B4P3N [Imm2], biaxially strained by +3% in the (010) plane, cell otherwise fixed by r2SCAN+rVV10 -> calculated electronic band gap 0.5 eV
Al3Ta2 [C2/m], constrained to the V2Al3 lattice by GGA-PBEsol -> electron-phonon coupling constant λ 0.409, mean free path le of conduction electrons at room temperature 6.988 nm
Ti2Zr3Mg [P4/mmm] by HSE (remark: without LO-TO splitting) -> highest phonon wavenumber at q = 0 (without LO–TO splitting) 241 cm^-1
AlLa3 [Pm-3m] by PET-OMAD-S (machine-learned potential) (remark: without LO-TO splitting) -> highest phonon wavenumber at q = 0 (without LO–TO splitting) 154 cm^-1